Calculated properties

(010) AlCuSeTe surface (space group Cc, No. 9), 16.3 Å slab by HSE06 hybrid DFT => ionization energy 5.8 eV
Ba2As (space group Fm-3m), (110) surface, 10.9 Å film by DFT (PBEsol) => density of states within about 0.2 eV of the Fermi level 0.788 states/eV per atom
AgBa₂Cu (space group P2₁/m, No. 11) by DFT (PBEsol) => lowest optical phonon at the zone centre (negative if imaginary) 39.35 cm⁻¹
Ca2PF (space group Pmmn), (010) surface, 8.5 Å film by LAK => theoretical smallest direct gap 0.387 eV